Calculated properties

1. monoclinic Co4Al13 (C2/m): DFT (r2SCAN) enthalpy of formation -0.34 eV per atom
2. Rb3Pa3UN8 (R-3m): DFT (r2SCAN) enthalpy of formation -1.39 eV per atom